Simulation summary

We ran r²SCAN+SOC on the (100) surface of Ta3NbV (C2/m) (13.2 Å film) and found that its density of electronic states g(E) within roughly 0.2 eV on either side of the Fermi level is 1.466 states/eV per atom.
We ran HISS on Bi₂Ti₆N (No. 164) and found that its density of electronic states g(E) within roughly 0.2 eV on either side of the Fermi level is 0.537 states/eV per atom.
We ran PBEsol on a (110)-cut slab of Pt₄Ta₃ (about 7 Å thick, with Ti for the outermost Ta) and found that its density of electronic states g(E) within roughly 0.2 eV on either side of the Fermi level is 0.599 states/eV per atom.
We ran vdW-DF3-opt2 on Y5Ru4Ni (P4/mmm) and found that its density of electronic states g(E) within roughly 0.2 eV on either side of the Fermi level is 0.573 states/eV per atom.
When the InCo₂Nb₂(100) surface (No. 127) (7.0 Å film) is calculated with MS0, the density of electronic states g(E) within roughly 0.2 eV on either side of the Fermi level is 0.875 states/eV per atom.
When the In₂CuSb₂(001) surface (No. 14) (8.4 Å film) is calculated with rev-vdW-DF2 (remark: doubtful), the density of electronic states g(E) within roughly 0.2 eV on either side of the Fermi level is 0.247 states/eV per atom.
When Ga₂In₃Te₅ (No. 12) is calculated with PBEsol, the density of electronic states g(E) within roughly 0.2 eV on either side of the Fermi level is 0.410 states/eV per atom.
We ran MVS on the (010) surface of IrPdSi2 (Pmc21) (12.1 Å film) and found that its density of electronic states g(E) within roughly 0.2 eV on either side of the Fermi level is 0.189 states/eV per atom.